Computed values

When Mg4IrRh3 (10-10) (R-3m) (film thickness 5.0 Å) is calculated with optB88-vdW (remark: doubtful: it includes the strain energy of another functional's geometry), the γ_surf is 1.7 J/m².
When the (100) surface of SrIrCoB2 (I-4m2) (7.5 Å film) is calculated with DFT-PBEsol (remark: doubtful), the DOS near E_F (about ±0.2 eV) is 0.418 states/eV per atom.
We ran DFT-r2SCAN on the neutral Ni vacancy (next to 4 Al and 8 Pt) in Pt4Ni3Al2 (C2/m) (pure-element reservoirs, 36-atom supercell) and found that its defect formation enthalpy ΔH_f is 0.1 eV.
We ran DFT-r2SCAN on the (001) surface of HfWS4 (P21) (11.7 Å film) (remark: doubtful: it includes the strain energy of another functional's geometry) and found that its γ_surf is 0.7 J/m².
When La2TaN3O (Immm) is calculated with DFT-HSE06, the V/N is 15 Å^3/atom.
When NbNi5 (P-1) is calculated with DFT-r2SCAN, the DOS near E_F (about ±0.4 eV) is 0.918 states/eV per atom.
When the neutral As vacancy (site 2 of 2) in Ti2As (P31m) (supercell of 54 atoms, under arsenic-rich conditions) is calculated with rev-vdW-DF2 (remark: doubtful: it includes the strain energy of another functional's geometry), the defect formation enthalpy ΔH_f is 3.2 eV.
We ran DFT-HSE06 on substitutional Sn on the vanadium site in CsVCl6 (F-43m) (1 of 4 replaced) (remark: doubtful) and found that its total spin moment m_s of the cell is 1 Bohr magnetons.
When CoCrAs2 (100) (Pmn2_1) (film thickness 3.5 Å) is calculated with HSEsol, the net spin moment is 1.2 Bohr magnetons per atom.
We ran DFT-r2SCAN on the neutral Sn vacancy in YPdSn (P31m) (pure-element reservoirs, 27-atom supercell) and found that its defect formation enthalpy ΔH_f is 2.5 eV.
We ran HSE12s on the (11-20) surface of Co2Pd2Ni (R3m) (7.8 Å film) (remark: doubtful: the run may have ended in a false, metastable or unconverged electronic or spin state) and found that its DOS near E_F (about ±0.2 eV) is 0.256 states/eV per atom, its electron spin polarization in an energy window around E_F is 0.11 % and its largest local magnetic moment (spin contribution) is 2.463 Bohr magnetons.
When CdGdPd2 (Fm-3m) is calculated with DFT-r2SCAN, the DOS near E_F (about ±0.4 eV) is 0.513 states/eV per atom, the electron spin polarization in an energy window around E_F is 3.96 % and the largest local magnetic moment (spin contribution) is 6.835 Bohr magnetons.
We ran PBEsol+DMFT on substitutional Zn on the Mn site in hexagonal MnCoGe (P6_3/mmc) (1 of 12 replaced) and found that its largest paramagnetic-state d-shell local moment at long times is 3.173 Bohr magnetons and its largest instantaneous d-shell magnetic moment is 3.402 Bohr magnetons.
We ran DFT-PBEsol on ScPtAgIn (110) (F-43m) (film thickness 9.3 Å) and found that its γ_surf is 1.2 J/m².
We ran r2SCAN+SOC on BaPdSi3 (100) (I4mm) (film thickness 4.4 Å) and found that its theoretical E_gap is 0.0 eV.
We ran BEEF-vdW on ScAgTe2 (001) (P-42_1m) (film thickness 13.7 Å) and found that its E_vac − E_VBM is 5.3 eV.
We ran MACE-MPA-0 (machine-learned potential) on substitutional Ge on the As site (site 1 of 2) in Ga5As3Se3 (Pmm2) (1 of 12 replaced) and found that its substitution energy is 0.8 eV.
When undoped BaO (Fm-3m) is measured, the band gap is 4.2 eV (single crystal). When substitutional Ca on the Ba site in NiAs-type barium oxide (1 of 18 replaced) is calculated with DFT-HSE06, the theoretical largest eigenvalue gap in the neighborhood of the Fermi level is 3.841 eV and the theoretical occupied-unoccupied gap is 3.841 eV.
We ran HISS on ZrRhCuSi2 (I-4m2) and found that its DOS near E_F (about ±0.2 eV) is 0.332 states/eV per atom.
When PtAuBi2 (11-20) (R-3m) (film thickness 4.0 Å) is calculated with PET-OMAD-S (machine-learned potential), the γ_surf is 0.7 J/m².
When ScPdAg (I4mm) is calculated with DFT-r2SCAN, the V/N is 18 Å^3/atom.
When LaPdZn (Pnma) is calculated with DFT-r2SCAN, the unit-cell parameter a is 7.153 Å, the b is 4.488 Å and the unit cell dimension c is 8.031 Å.
In the lab, undoped BaTiO3 (perovskite, P4mm) shows a band gap of 3.3 eV (approximate). When substitutional Pb on the Ti site (site 1 of 2) in BaTiO3 (BTO) (C222_1) (1 of 6 replaced) is calculated with DFT-r2SCAN, the theoretical largest eigenvalue gap in the neighborhood of the Fermi level is 2.551 eV and the theoretical occupied-unoccupied gap is 2.551 eV.
When Hf5MnFe4 (110) (P4/mmm) (film thickness 8.8 Å) is calculated with DFT-r2SCAN, the DOS near E_F (about ±0.2 eV) is 0.668 states/eV per atom, the electron spin polarization in an energy window around E_F is -30.75 % and the largest local magnetic moment (spin contribution) is 3.486 Bohr magnetons.